Compound, Symmetry, Case, Method, Remark, Result
CuAu-ordered GaAlAs2, -, "Co incorporated on the Al sublattice, ordered alloy", DFT-r2SCAN, -, "shortest Co–As separation, defect charge +2 2.27 Å; Δr(Co) from the lattice site, q = +2 0.07 Å; shortest Co–As separation, defect charge -1 2.37 Å; Δr(Co) from the lattice site, q = -1 0.01 Å"
In3AlAs4, P-43m, "Co on Al's site, an ordered alloy", r²SCAN+rVV10, this charge state isn't settled, "shortest Co–As separation, defect charge 0 2.37 Å; Δr(Co) from the lattice site, q = 0 0.01 Å"